Computed values

## one additional S atom incorporated in an amorphous TiSi matrix, avg. over cells, w/o ZPE
RPBE on rescaled r2SCAN geometries results
remark: not checked against measurements; a site's energy may be too low, if the glass itself settled; a most stable site has a host atom moved to another place, and a lower one may have been missed; one hop may have a higher saddle; an unconverged hop may be higher; for H in metallic glasses such barriers are mostly above the measured ones; a learned potential made the glass
diffusion barrier: 2.52 eV

## an extra Cl atom in amorphous Ru37Ta37N26, in one cell, at the highest saddle of the easiest endless path, with nearby atoms Ru 2.23, Ru 2.26, Ta 2.37, Ta 2.40, Ru 2.48, Ta 2.90 Å away, without zero-point energy
r²SCAN results
remark: not checked against measurements; a most stable site has a host atom moved to another place, and a lower one may have been missed; an unconverged hop may be higher; for H in metallic glasses such barriers are mostly above the measured ones; a learned potential made the glass
diffusion barrier: 3.27 eV